First-principles data

Compound	Space group	System	Theory	Remark	Result
an N dangling bond (backed by three Al) with Se in place of the N near the interface of Al2O3 on Al0.25Ga0.75N(0001)	-	1.3 Å into the Al0.25Ga0.75N from interface 2, the N face, (000-1), of Al0.25Ga0.75N against Al2O3	r²SCAN	one site in one model; not checked against measurements	passivation reaction energy (negative if exothermic) exchanging atoms with trigonal Se and N2 molecules (Fermi level at mid-gap of Al0.25Ga0.75N) 0.06 eV
4H-silicon carbide	P6₃mc	defect pair of B replacing Si and B replacing Si, 4H polytype, charge -1, C1 symmetry, local vibrational mode: the 4th highest of 5, in a phonon gap	r²SCAN	its lab check passed, but had no case like this	harmonic isotope shift for ¹¹B → ¹⁰B at both B atoms of the defect 6.8 cm⁻¹
molybdenum mononitride	Pnma	vacancy-mediated migration of Au, Mo-site substitution plus Mo vacancy, b < c < a cell convention	optB86b-vdW on r2SCAN geometries	not checked against measurements; the perfect host can distort, which makes this less sure; a structure wasn't relaxed in its final electronic state	solute–vacancy binding enthalpy at 0 K (positive when the pair is bound) 1.07 eV
zinc blende gallium arsenide	F4̄3m	Pd replacing Ga, spin-polarized, total moment 3 μB at charge state 0 and 2 μB at charge state -1	HSE	the spin is unsure; such values missed their lab check	PL FWHM (0 K, electron capture, initial charge 0) 0.10 eV; PL band width W(0 K) for hole capture by the -1 state 0.11 eV
amorphous GaZnO_x (Ga/Zn = 2/1)	-	Ga atom (with a share of the trapped electrons; neighbours O at 1.87, 1.89 and 1.91 Å; nearest metal Ga at 2.42 Å; 1.74 Å from the defect) at an O vacancy holding one H (charge -1; as H on metal; the missing O was bonded to 3 Ga; nearest metals Ga at 1.5 Å, Ga at 1.7 Å, Ga at 2.1 Å, Zn at 3.6 Å and Ga at 3.6 Å)	HSE06 ΔSCF on r2SCAN geometries	not checked against measurements; a learned potential made the glass; metals trap two of the electrons; without the cell's charged background, about 0.2 eV higher per unit of positive charge	EB(Ga 2p) − ⟨EB(Ga 2p, defect-free film)⟩ -0.84 eV
V adatom on free-standing 1L 1H-WSe₂ with one top-face Se atom exchanged for O	-	-	HSE06+rVV10 on r2SCAN+rVV10 geometries	the same calculation in r2SCAN+rVV10 missed its lab check; a lower state that displaces an atom of the sheet isn't counted	Eb at the lowest-energy site, relative to the free atom (positive = bound) 1.99 eV; relative energy of the deepest site (zero: adatom on pristine sheet) -0.78 eV
ordered Hf₀.₅Zr₀.₅O₂	Pc	defect pair of Ta replacing Hf and Y replacing Zr, polar orthorhombic phase, Hf and Zr in alternate (001) planes, charge +1, spin 1/2, about C1 symmetry, nucleus: Zr with 7 O at 1.98 to 2.32 Å, 3.1 Å from the atom with the most spin	PBEsol on HSE06 geometries	a lower, rearranged state exists; the isotropic part lacks core polarization	⁹¹Zr anisotropic hyperfine coupling constant b (A∥ = a + 2b) -0.51 MHz
a bilayer of ZrSSe (Se-Zr-S from the bottom) on SnSe2 in AbC AcB stacking	-	sites lettered from the bottom, anions in capitals, strained to a common lattice	r2SCAN+rVV10	not checked against measurements	VBM energy at 0.24 of the Γ→M path referenced to the vacuum level above -6.116 eV; layer-resolved VBM weight (layer 1, numbered bottom to top) 99 %; layer-resolved VBM weight (layer 2, numbered bottom to top) 1 %; energy of the conduction band bottom at M with the top-side vacuum level set to zero -5.156 eV; contribution of layer 1 from the bottom to the conduction band minimum 37 %; contribution of layer 2 from the bottom to the conduction band minimum 63 %
amorphous indium gallium zinc oxide with an atomic ratio of In:Ga:Zn = 2:1:2	-	Ga atom (bonded to 4 O; 3.21 Å from the defect) at an O vacancy holding two H (charge +2; as one H on metal and a hydroxyl; the missing O was bonded to 1 In, 1 Ga and 1 Zn; nearest metals Ga at 1.7 Å, In at 2.3 Å, Zn at 2.4 Å, In at 3.3 Å and Zn at 3.4 Å)	HSE06 on r2SCAN geometries	such values missed their lab check; a learned potential made the glass	⁷¹Ga quadrupolar coupling constant C_Q -14.6 MHz
R3m γ-InSe with 3.12% Br_Se (Br concentration 5.3×10²⁰ cm⁻³)	-	bulk layered structure, periodic neutral dopants, site beside 3 In in the upper half of the layer (along z), host r2SCAN+rVV10 lattice, Wyckoff site symmetry 3m, SOC off	LAK on r2SCAN+rVV10 geometries	not checked against measurements; another form is close in energy, and other methods may prefer it	rms electron–impurity matrix element times supercell volume at momentum transfer 0.94 Å⁻¹, 0.76 eV from the band edge 61 eV Å³
electron-impact cracking of SbH₂(NiPr₂) gas to SbH₂⁺ + NiPr₂ + 2e⁻	-	-	r2SCAN-D4//ωB97X-D3(BJ)	not checked against measurements	thermochemical threshold Eth(0 K) 10.58 eV
gaseous PCl2(hmds)	-	name: (bis(trimethylsilyl)amino)dichlorophosphine	ωB97X-D3(BJ)	-	charge on the P atom from Hirshfeld population analysis (HPA) 0.25 e; Hirshfeld atomic charge of each Cl -0.12 e; Hirshfeld fragment charge, hmds -0.04 e